Simulation summary

## La2CH2 (space group No. 119), at 2 GPa
LAK results
volume: 25.4 Å³/atom

## Mg1 N2 Si1 (space group No. 187)
PBE+D2 results
density of states within about 0.2 eV of the Fermi level: 0.611 states/eV per atom
mean Fermi velocity: 2.050 10⁵ m/s